Task: estimate the PW91 result for InMnO3 in P63/mmc.
Answer: heat of formation -1.7 eV per atom

Task: estimate the PBE result for CaPbZr2O6 in Pmm2 (remark: doubtful: it includes the strain energy of another functional's geometry).
Answer: heat of formation -2.9 eV per atom

Q: What does LDA give for HfSiC2 in P-4m2?
A: The heat of formation is 0.0 eV per atom.

Q: What does LDA give for In2SeS in P-6m2?
A: The heat of formation is -0.6 eV per atom.

Task: estimate the PBEsol result for Ca2ZrSnO6 in P4/mmm.
Answer: heat of formation -2.7 eV per atom

Q: What does LDA give for MoReS2Se2 in P-6m2 (remark: doubtful: it includes the strain energy of another functional's geometry)?
A: The heat of formation is -0.6 eV per atom.

Q: What does LDA give for Sr2ZrTiO6 in Pmm2?
A: The heat of formation is -3.6 eV per atom.

Q: What does PBE give for V12AlGe3 in Pmmm?
A: The heat of formation is -0.3 eV per atom.

Task: estimate the PW91 result for Zn4PtSeTe4 in P4mm.
Answer: heat of formation -0.1 eV per atom

Q: What does RPBE give for InGaBP3 in P3m1?
A: The heat of formation is 0.0 eV per atom.

Task: estimate the PET-MAD-S 1.6 (machine-learned potential) result for B3N2As in Imm2.
Answer: heat of formation -0.3 eV per atom

Task: estimate the LAK result for ordered Sn0.4Si0.6C in P3m1 (remark: doubtful: it includes the strain energy of another functional's geometry).
Answer: heat of formation 0.3 eV per atom

Task: estimate the SevenNet-l3i5 (machine-learned potential) result for LaGaGe in I41md.
Answer: heat of formation -0.8 eV per atom

Q: What does PBE give for CuPt-type In0.5Ga0.5As?
A: The heat of formation is -0.3 eV per atom.

Q: What does PBE+D3(BJ) give for SnMo3S8 in P-6m2?
A: The heat of formation is -0.7 eV per atom.

Q: What does SCAN give for AlBSb2 in R3m (remark: doubtful: it includes the strain energy of another functional's geometry)?
A: The heat of formation is 0.3 eV per atom.